Simulation summary

rev-vdW-DF2 predicts that N2H4 adsorbed on Ru(10-15) precovered with 1.8 (Cp) per nm² (1.69 nm² cell) (remark: this method missed its lab check on clean surfaces; the clean surface's cell may differ in width) has a change in adsorption energy from the clean surface (positive if weaker) of 0.31 eV.
r2SCAN on r2SCAN+rVV10 geometries predicts that a Ga atom (bonded to 3 C, and to O of the surface) of intact adsorbed GaMe3 on OH/NH-terminated β-Si3N4(0001) with 6.0 OH nm⁻² and 6.0 NH nm⁻² (adsorbed at an areal density of 0.67/nm²) (remark: the surface is metastable, as it has a lower form) has a Bader charge of Ga (ground state) of 1.33 e, a Bader charge of Ga (with the core hole, counting its charge) of 1.62 e and an adsorbate's gain of Bader electrons with the core hole (which overstates the charge transfer) of 0.11.
LAK on r2SCAN geometries predicts that a Ga atom (bonded to 5 O; 3.25 Å from the defect) at interstitial H (charge +1; as a hydroxyl; nearest metals Zn at 2.5 Å, Ga at 2.6 Å, In at 2.6 Å, Ga at 2.8 Å and Ga at 2.8 Å) in amorphous In-Ga-Zn oxide (In:Ga:Zn = 1:4:1) (remark: such values missed their lab check; a learned potential made the glass; includes a lasting rearrangement of the glass) has a quadrupole coupling C_Q of ⁷¹Ga of -37.6 MHz.
binary-encounter-Bethe (BEB) theory on G0W0 levels//ωB97X-D3(BJ) gives gaseous Sc(OH)(OEt)2 (name: diethoxo(hydroxo)scandium) (remark: not checked against measurements) an electron-impact ionization rate coefficient (Maxwellian electrons, kT = 2 eV) of 4.7e-16 m³/s, an electron-impact ionization rate coefficient (Maxwellian electrons, kT = 3 eV) of 4e-15 m³/s, an electron-impact ionization rate coefficient (Maxwellian electrons, kT = 5 eV) of 2.7e-14 m³/s and an electron-impact ionization rate coefficient (Maxwellian electrons, kT = 10 eV) of 1.4e-13 m³/s.
PBEsol on HSE06 geometries predicts that Tc substituting for Si in low quartz (silicon dioxide) (charge -1, spin 2, about C2 symmetry, nucleus: O with 1 Si at 1.58 Å and 1 Tc at 1.96 Å, 1.96 Å from the atom with the most spin, mean of 2 alike) has an isotropic ¹⁷O hyperfine coupling a of -6.22 MHz, an axial ¹⁷O hyperfine coupling b (A∥ = a + 2b) of -2.35 MHz, a quadrupole coupling eQVzz/h of ¹⁷O of -3.39 MHz and a net spin on the atom (in its Voronoi cell) of 0.185 electrons.
PBEsol on r2SCAN+rVV10 geometries gives an unsupported 6-cation-layer Hf0.5Zr0.5O2 (101) slab cleaved from the tetragonal P42/nmc phase (hkl for a, b, c = 3.6, 3.6, 5.2 Å, Hf and Zr on alternating planes, no adsorbates, 2 In_Hf and 1 V_O in each 45 Å² surface cell, dopants in cation layer 1) (remark: not checked against measurements; includes the doped film's leaving its phase) a solution energy (taking up bixbyite In2O3 and giving off monoclinic HfO2) of -0.277 eV per In and a change on doping in the vacuum-level step (face near the dopants minus far face) of 1.68 eV.
r2SCAN+rVV10 gives a freestanding (010)-oriented ZrO2 thin film 2 cation layers thick, cut from the ferroelectric orthorhombic Pca2_1 phase (polar axis [001], no adsorbates) (remark: not checked against measurements; it may have no barrier to the lower form; only metastable) an effective coordination number in cation layer 1 (counted from the surface, mean of both faces) of 5.3.
ωB97X-D3(BJ) predicts that the gas-phase protolysis TaH3Cp2 + HI → TaH3CpI + CpH has a Ta-C distance (reacting bond in the first reactant) of 2.38 Å, a Ta-C Mayer bond order (reacting bond in the first reactant) of 2.00, a Hirshfeld charge on the Ta in the first reactant of 0.25 e, a H-I distance (reacting bond in the second reactant) of 1.61 Å and a H-I Mayer bond order (reacting bond in the second reactant) of 0.99.
hybrid DFT (HSE06) gives Zn on Ga's site next to Zn on Ga's site in wurtzite GaN [P63mc] (charge 0, spin 1, about Cs symmetry, nucleus: Ga with 4 N at 1.92 to 1.97 Å, 3.3 Å from the atom with the most spin) (remark: probably depends on the cell's size) a quadrupole coupling eQVzz/h of ⁶⁹Ga of -10.9 MHz, a field-gradient asymmetry η of 0.57, a net spin on the atom (in its Voronoi cell) of -0.001 electrons, a net s spin on the atom (in its PAW sphere) of -0.002 electrons, a net p spin on the atom (in its PAW sphere) of 0.001 electrons and a net d spin on the atom (in its PAW sphere) of 0.004 electrons.
binary-encounter-Bethe (BEB) theory on G0W0 levels//ωB97X-D3(BJ) predicts that gaseous B(NMe2)2 (name: bis(dimethylamido)boron) (remark: this method missed its lab check) has a peak total electron-impact ionization cross section of 19.3 Å².
r2SCAN ΔSCF on HSE06 geometries predicts that an O atom (bonded to 2 Al at 1.77 to 1.90 Å and 1 Ga at 1.86 Å; 0.4 Å into the amorphous Al2O3 from the interface) in a stack of amorphous Al2O3 on amorphous InGaZn4O7 (remark: atoms' shifts narrowly missed their lab check; one small model of the interface) has a core-level O 1s binding-energy shift (relative to the mean line inside the amorphous Al2O3) of 0.68 eV.
HSE06 ΔSCF on r2SCAN+rVV10 geometries predicts that a Cl atom (bonded to Ga of the surface; accepting 3 H bonds from O) of reacted SiMe3Cl (split into C3H9Si (on O) and Cl (on Ga)) on hydroxylated β-Ga2O3(010) (5.8 terminal OH/nm², 5.8 bridging OH/nm²) (adsorbed at an areal density of 0.73/nm²) (remark: its lab check passed, but had no case like this; other products may be lower) has a core-level Cl 2p3/2 binding energy (from the vacuum level of the adsorbate-free surface, calibrated to one measured line) of 203.40 eV.
RPBE + harmonic transition-state theory on rescaled r2SCAN geometries and vibrations gives B_i diffusion in hexagonal tungsten carbide [P-6m2] (in-plane (001) diffusion, fastest direction, B kicking C out of its site) (remark: not checked against measurements; a lower path may have been missed) a log10 of the diffusivity in m²/s (100 °C) of -62.0, a log10 of the diffusivity in m²/s (400 °C) of -37.1, a log10 of the diffusivity in m²/s (800 °C) of -25.5, an activation energy of diffusion (Arrhenius slope at 400 °C) of 4.15 eV and a log10 of the diffusion prefactor D0 in m²/s (400 °C) of -6.0.
ωB97X-D3(BJ) gives the gas-phase reaction HfCp2Cl2 + cyclo[OSiH2OSiH2OSiH2] → Hf(OSiH2OSiH2OSiH2(cyclo[CHCHCHCHCH]))CpCl2 (second reactant: a molecular model of a siloxane ring of three Si; surface modeled: silica) a Hf-C distance (reacting bond in the first reactant) of 2.48 Å, a Hf-C Mayer bond order (reacting bond in the first reactant) of 1.80, a Hirshfeld charge on the Hf in the first reactant of 0.51 e, a Si-O distance (reacting bond in the second reactant) of 1.64 Å, a Si-O Mayer bond order (reacting bond in the second reactant) of 1.11 and a Hirshfeld charge on the Si at the reaction site in the second reactant of 0.51 e.
r2SCAN molecular dynamics gives one impact of a neutral 25 eV Ar atom on monoclinic HfO2(001) hydroxylated with 7.6 bridging OH/nm² (incident along the normal, aimed at a point 0.1 Å from the highest Hf atom, on a line that passes 1.83 Å from O at the top and 1.78 Å from O 0.3 Å below the top, slab at 0 K, depths below the host's highest atom, negative above it) (remark: one trajectory, not a mean) a distance from the projectile to its nearest atom (at 38.9 fs) of 2.09 Å, a distance from the projectile to its nearest atom (at 47.9 fs) of 2.47 Å, a distance from the projectile to its nearest atom (at 56.9 fs) of 2.63 Å, a distance from the projectile to its nearest atom (at 65.9 fs) of 3.00 Å and a distance from the projectile to its nearest atom (at 74.9 fs) of 3.54 Å.
LAK with a full core hole on r2SCAN geometries gives an O atom (of a hydroxyl; neighbours Ga at 2.04 Å (which has 6 O), In at 2.32 Å (5 O), In at 2.39 Å (6 O); H at 0.971 Å; 0.97 Å from the defect) at interstitial H (charge +1; as a hydroxyl; nearest metals Ga at 2.4 Å, In at 2.6 Å, Ga at 2.9 Å, In at 2.9 Å and In at 3.1 Å) in amorphous InGaO_x (In/Ga = 2/1) (broadening = 1 eV, energy calibrated to expt. ZnO peak) (remark: not checked against measurements; a learned potential made the glass) a peak cross-section of the O K-edge absorption (1st of 3 peaks) of 1.58 Mb, a peak cross-section of the O K-edge absorption (2nd of 3 peaks) of 0.75 Mb and a peak cross-section of the O K-edge absorption (3rd of 3 peaks) of 0.67 Mb.